DFT results

RPBE run on single Cu adatom on Cu(100) with 25% of the surface-layer atoms replaced by In (remark: the same calculation in r2SCAN+rVV10 missed its lab check on metal adatoms; the adatom is metastable, as it's lower once it enters or rearranges the surface; the added element's arrangement is assumed) finished: adsorption energy from the free atom (negative if bound) = -2.347 eV
r2SCAN+rVV10 run on a single Ru adatom on Ru(0001) with Au in a quarter of its top layer (remark: this method missed its lab check on metal adatoms; the slab's magnetism may be an artefact; the added element's arrangement is assumed) finished: adsorption energy from the free atom (negative if bound) = -5.420 eV
RPBE run on a single Mo adatom on two layers of pseudomorphic W on Mo(110) (remark: the same calculation in r2SCAN+rVV10 missed its lab check on metal adatoms; the added element's arrangement is assumed) finished: adsorption energy from the free atom (negative if bound) = -4.966 eV